Simulation summary

* Cl2 adsorbed on Ge(100)-(2×1), with one OH and one H on each dimer, and every OH on the same side of the row, coverage 0.78 per nm², intact: r2SCAN+rVV10 (remark: at best metastable, as a reacted form is lower in r2SCAN+rVV10) d_min(Cl_ads-O_surf) 2.37 Å, smallest H-acceptor separation among surface-donated O-H···Cl hydrogen bonds 2.44 Å, largest-magnitude change in Cl-Cl bond length on adsorption (signed) 0.070 Å